DFT results

Within TPSS, NbPtSi (P4/nmm) is found to have a formation energy of -0.7 eV atom⁻¹.

Within r²SCAN, IrCu7 (P4/mmm) is found to have a formation energy of 0.1 eV atom⁻¹.

chromium monogermanide (P2_13) (+1.5% biaxial strain in the (001) plane, other dimensions held) was studied in GGA-PBEsol, where its DOS near EF (about ±0.2 eV) equals 0.953 states/eV per atom, its spin polarisation in the vicinity of the Fermi level equals 36.14 %, its maximum site-projected spin moment equals 0.851 Bohr magnetons, its E(ε) − E(0) equals 7.188 meV/atom and its mean biaxial stress (tension positive) equals 5.698 GPa.

Within PET-OMat-S (machine-learned potential), Cd3HgZn2Se6 (P3m1) is found to have a lowest ω_opt(Γ) (< 0 if imaginary) of 21.10 cm-1, a mean phonon thermal conductivity κph at a temperature of 300 K of 1.907 W m⁻¹ K⁻¹, a lattice thermal conductivity perpendicular to the c axis at 300 K of 2.111 W m⁻¹ K⁻¹, a lattice thermal conductivity κL along c at 300 K of 1.500 W m⁻¹ K⁻¹ and a directionally averaged lattice thermal conductivity at 300 K without isotope scattering of 1.931 W m⁻¹ K⁻¹.

Cs4CdHgBr2 (Amm2) was studied in BEEF-vdW, where its formation energy equals -1.1 eV atom⁻¹.

Within HSE, PtPdNi4 (F-43m) (on the lattice of MnPdNi4) (remark: doubtful: the run may have ended in a false, metastable or unconverged electronic or spin state) is found to have a lowest ω_opt(Γ) (< 0 if imaginary) of 74.40 cm-1.

GeTe2 (P21/c) (on the lattice of SiTe2) was studied in rVV10, where its DOS near EF (about ±0.4 eV) equals 0.371 states/eV per atom.

PrAuSi (P6_3mc) was studied in HSEsol, where its net magnetization equals 0.7 μB per atom.